DFT results

According to r2SCAN+rVV10, the band of the O-H stretch of hydrogen-bonded OH bonded to Si (one mode per cell) at the reacting site after the step O-SiMe3* + WF6 → O-WF5* + SiMe3F (earlier: SiMe3(NMe2) binds at O-H and loses NMe2 as HNMe2) on α-cristobalite SiO2(101) with 4.9 single silanols per nm² (1.6 nm² cell) (remark: such values missed their lab check in r2SCAN+rVV10; the product may have lower forms) has a harmonic vibrational frequency of 3784 cm-1 and a harmonic wavenumber with deuterium substituted for hydrogen of 2756 cm-1.